CCSD(T)//ωB97X-D3(BJ) run on the gas-phase silylation TiF4 + Si2H6 → Ti(SiH3)F3 + SiH3F (remark: not checked against measurements; its basis overbinds saddles with such heavy atoms, so the barrier is probably too low) finished: activation enthalpy at 298 K (from separated reactants, singlet path) = 156.2 kJ/mol